Computed values

At the r2SCAN level, the (100) surface of YNiC2 in Amm2 (ending in half a plane of Y over NiC2) shows a surface relaxation Δz of the outer Y atoms (relative to the slab center, outward positive) of -0.24 Å.
According to r2SCAN, a (100)-oriented cubic Sn₃Y surface (terminated by half a layer of Sn, with YSn beneath) has a surface relaxation Δz of the outer Sn atoms (relative to the slab center, outward positive) of -0.05 Å.
According to r2SCAN, a (100) slab of gadolinium titanium oxide (Gd₂Ti₂O₇) in Cmc2₁, no. 36 (Gd₂Ti₂O₇-terminated, with Gd₂Ti₂O₇ beneath) has a surface relaxation Δz of the outer Ti atoms (relative to the slab center, outward positive) of -0.09 Å.
At the r2SCAN level, the (11-1) surface of TiSi2O6 in C2/c (ending in O over Si) shows a surface relaxation Δz of the outer O atoms (relative to the slab center, outward positive) of -0.13 Å.
According to r2SCAN, a (10-1) slab of scandium titanium nitride (Sc₅TiN₆) in C2/m, no. 12 (Sc₅TiN₆-terminated, with Sc₅TiN₆ beneath) has a surface relaxation Δz of the outer N atoms (relative to the slab center, outward positive) of -0.03 Å, a surface relaxation Δz of the outer Sc atoms (relative to the slab center, outward positive) of -0.05 Å and a surface relaxation Δz of the outer Ti atoms (relative to the slab center, outward positive) of -0.20 Å.
At the r2SCAN level, a (201) slab of tantalum molybdenum boride (TaMo₂B₂) in P4/mbm, no. 127 (B-terminated, with Mo beneath) shows a surface relaxation Δz of the outer B atoms (relative to the slab center, outward positive) of -0.14 Å.
At the r2SCAN+U level, a (10-11) slab of strontium scandium chromium oxide (Sr₃ScCrO₆) in R-3c, no. 167 (terminated by half a layer of Cr, with O beneath) shows a surface relaxation Δz of the outer Cr atoms (relative to the slab center, outward positive) of -0.09 Å.
At the r2SCAN+rVV10 level, a (100)-oriented C₁₄H₂₀CuN₄O₁₂Zn surface in P-1, no. 2 (O-terminated, with H and HO beneath) shows a surface relaxation Δz of the outer O atoms (relative to the slab center, outward positive) of -0.31 Å.
According to r2SCAN+rVV10, a (001) slab of In₂Te₅(II) (Te-terminated, with Te and In beneath) has a surface relaxation Δz of the outer Te atoms (relative to the slab center, outward positive) of -0.03 Å.
At the r2SCAN level, a (0001)-oriented intermetallic TbMn₆Sn₆ surface in P6/mmm, no. 191 (terminated by half a layer of Sn, with Sn beneath) shows a surface relaxation Δz of the outer Sn atoms (relative to the slab center, outward positive) of 0.07 Å.
At the r2SCAN level, a (011)-oriented ε-Cu₃Sb surface (Sb-terminated, with Cu beneath) shows a surface relaxation Δz of the outer Sb atoms (relative to the slab center, outward positive) of 0.09 Å.
At the r2SCAN+rVV10 level, the (11-1) surface of SnC2O4 in C2/c (ending in SnO over O) shows a surface relaxation Δz of the outer Sn atoms (relative to the slab center, outward positive) of -0.03 Å and a surface relaxation Δz of the outer O atoms (relative to the slab center, outward positive) of 0.03 Å.
According to r2SCAN+rVV10, the (010) surface of MgZnSe2 in Cm (ending in MgZnSe2 over MgZnSe2) has a surface relaxation Δz of the outer Zn atoms (relative to the slab center, outward positive) of -0.53 Å and a surface relaxation Δz of the outer Mg atoms (relative to the slab center, outward positive) of -0.36 Å.
At the r2SCAN+rVV10 level, a (100)-oriented SnGe₃Te₄ surface in Pmmm, no. 47 (terminated by half a layer of Ge₂Te₂, with SnGeTe₂ beneath) shows a surface relaxation Δz of the outer Ge atoms (relative to the slab center, outward positive) of -0.38 Å and a surface relaxation Δz of the outer Te atoms (relative to the slab center, outward positive) of 0.01 Å.
According to r2SCAN, a (101) slab of yttrium rhodium silicide (Y₃RhSi₂) in Pnma, no. 62 (Y-terminated, with Y and YSi₂ beneath) has a surface relaxation Δz of the outer Y atoms (relative to the slab center, outward positive) of -0.16 Å.
At the r2SCAN level, a (10-10)-oriented intermetallic Zr₆NiAl₂ surface in P-62m, no. 189 (Zr-terminated, with Al beneath) shows a surface relaxation Δz of the outer Zr atoms (relative to the slab center, outward positive) of -0.10 Å.
According to r2SCAN+rVV10, a (100)-oriented C₁₁H₁₈CdO₁₀ surface in P-1, no. 2 (O-terminated, with H (out of CH₂O), O, CH (out of CH₂O), HO (out of CH₂O), CHO (out of CH₂O) and H beneath) has a surface relaxation Δz of the outer O atoms (relative to the slab center, outward positive) of -0.73 Å.
According to r2SCAN, a (111) slab of strontium zirconium fluoride (SrZrF₆) in Cmme, no. 67 (F-terminated, with F and ZrF beneath) has a surface relaxation Δz of the outer F atoms (relative to the slab center, outward positive) of 0.23 Å.
At the r2SCAN level, a (100) slab of calcium tantalum nitride (Ca₂TaN₃) in Cmc2₁, no. 36 (Ca-terminated, with N beneath) shows a surface relaxation Δz of the outer Ca atoms (relative to the slab center, outward positive) of -0.05 Å.
At the r2SCAN level, a (001) slab of strontium copper fluoride (SrCuF₄) in I4/mcm, no. 140 (terminated by half a layer of Cu, with 2 F beneath) shows a surface relaxation Δz of the outer Cu atoms (relative to the slab center, outward positive) of -0.98 Å.
At the r2SCAN level, the (010) surface of TiMoN2 in Pmmn (ending in half a plane of N over TiMo) shows a surface relaxation Δz of the outer N atoms (relative to the slab center, outward positive) of -0.23 Å.
According to r2SCAN+rVV10, the (100) surface of SrRhPdBi2 in P21/m (ending in Bi over SrPdBi) has a surface relaxation Δz of the outer Bi atoms (relative to the slab center, outward positive) of 0.09 Å.
According to r2SCAN, a (001)-oriented intermetallic La₂IrAgZn surface in P2₁/m, no. 11 (LaAgZn-terminated, with Ir beneath) has a surface relaxation Δz of the outer Zn atoms (relative to the slab center, outward positive) of -0.25 Å, a surface relaxation Δz of the outer Ag atoms (relative to the slab center, outward positive) of -0.13 Å and a surface relaxation Δz of the outer La atoms (relative to the slab center, outward positive) of -0.09 Å.
At the r2SCAN+rVV10 level, a (11-20) slab of magnesium mercury sulfide (MgHg₄S₅) in P3m1, no. 156 (MgHg₄S₅-terminated, with MgHg₄S₅ beneath) shows a surface relaxation Δz of the outer Mg atoms (relative to the slab center, outward positive) of -0.79 Å.